Calculated properties

| formula | case | theory | remark | 0 K bond dissociation energy [eV] |
|---|---|---|---|---|
| gas-phase dissociation SnMe3F → SnMe2F + CH3 | - | r2SCAN-D4//ωB97X-D3(BJ) | not checked against measurements | 2.67 |
| reaction CF3COOH(g) → CF2C(O)OH(g) + F(g) | parent molecule: trifluoroacetic acid | B2GP-PLYP-D3(BJ)//ωB97X-D3(BJ) | not checked against measurements | 4.96 |
| reaction SiH3I(g) → SiH2I(g) + H(g) | - | B2GP-PLYP-D3(BJ)//ωB97X-D3(BJ) | not checked against measurements | 3.71 |
| the gas-phase dissociation MoF2Cl2 → MoFCl2 + F | - | ωB97M-V//ωB97X-D3(BJ) | not checked against measurements | 4.55 |
| reaction SiClBr2I(g) → SiClBr2(g) + I(g) | - | ωB97M-V//ωB97X-D3(BJ) | not checked against measurements | 2.98 |
| gas-phase dissociation Sn(iPr)(NMe2) → Sn(iPr) + NMe2 | - | PBE0-D3(BJ)//ωB97X-D3(BJ) | not checked against measurements | 2.61 |
| reaction ReF2(g) → ReF(g) + F(g) | - | r2SCAN-D4//ωB97X-D3(BJ) | not checked against measurements; a ground state's spin is unsure | 5.68 |
| reaction PtBr4(g) → PtBr3(g) + Br(g) | - | CCSD(T)//ωB97X-D3(BJ) | not checked against measurements; a ground state's spin is unsure | 1.41 |
| the gas-phase dissociation RuH(CO)3 → Ru(CO)3 + H | - | ωB97M-V//ωB97X-D3(BJ) | not checked against measurements | 2.78 |
| unimolecular gas-phase decomposition of TaCl5(OH2) to TaCl5 + H2O | - | r2SCAN-D4//ωB97X-D3(BJ) | not checked against measurements | 0.72 |
| the gas-phase dissociation C2HF → CF + CH | parent molecule: fluoroacetylene | CCSD(T)//ωB97X-D3(BJ) | not checked against measurements | 7.43 |
| gas-phase dissociation SiH(NEt2)2 → Si(NEt2)2 + H | - | PBE0-D3(BJ)//ωB97X-D3(BJ) | not checked against measurements | 1.97 |
| gas-phase dissociation RhCp(C2H4)2 → RhCp(C2H4) + C2H4 | - | PBE0-D3(BJ)//ωB97X-D3(BJ) | not checked against measurements | 1.73 |
| gas-phase dissociation In(allyl)3 → In(allyl)2 + allyl | - | PBE0-D3(BJ)//ωB97X-D3(BJ) | not checked against measurements | 1.73 |
| reaction ZrHF2(g) → ZrHF(g) + F(g) | - | CCSD(T)//ωB97X-D3(BJ) | not checked against measurements | 7.02 |
| gas-phase dissociation Ir(allyl)(CO) → Ir(allyl) + CO | - | ωB97M-V//ωB97X-D3(BJ) | not checked against measurements | 2.45 |
| unimolecular gas-phase decomposition of Ni(CO)(PF3) to Ni(CO) + PF3 | - | PBE0-D3(BJ)//ωB97X-D3(BJ) | not checked against measurements | 1.65 |
| gas-phase dissociation Rh(EtCp)(CO) → Rh(CO) + EtCp | - | PBE0-D3(BJ)//ωB97X-D3(BJ) | not checked against measurements; a ground state's spin is unsure | 2.93 |
| gas-phase dissociation TiCl2(NEtMe) → TiCl(NEtMe) + Cl | - | B2GP-PLYP-D3(BJ)//ωB97X-D3(BJ) | not checked against measurements | 4.93 |
| reaction AlH2(SiH3)(g) → AlH(SiH3)(g) + H(g) | - | r2SCAN-D4//ωB97X-D3(BJ) | not checked against measurements | 3.33 |
| the gas-phase dissociation Al(SiH3)2 → Al(SiH3) + SiH3 | - | CCSD(T)//ωB97X-D3(BJ) | not checked against measurements | 1.63 |
| the gas-phase dissociation CuMe2 → CuMe + CH3 | - | PBE0-D3(BJ)//ωB97X-D3(BJ) | not checked against measurements; the double hybrid and the other functionals disagree | 1.27 |
| reaction CHFClBr(g) → CHClBr(g) + F(g) | - | CCSD(T)//ωB97X-D3(BJ) | not checked against measurements | 4.60 |
| reaction WHCl5(g) → WHCl4(g) + Cl(g) | - | ωB97M-V//ωB97X-D3(BJ) | not checked against measurements | 2.05 |